compound  space group  case  theory  result
rhombohedral ordered SnS₀.₄Se₀.₆ (112̄0)  No. 166  8.4 Å thick  DFT (PBE)  CBM depth below vacuum 3.72 eV
trigonal Ti₃NbAl₂C₂ (titanium niobium aluminum carbide)  No. 156  -  r²SCAN+SOC  average DOS within approximately ±0.4 eV of the Fermi level 0.350 states/eV per atom